Simulation summary

crystal  symmetry  method  electronic density of states near the Fermi level (within about 0.2 eV) [states/eV per atom]  mean magnitude of the group velocity on the Fermi surface [10⁵ m/s]
ScRhPdCd intermetallic  F-43m  r²SCAN+rVV10  0.520  4.043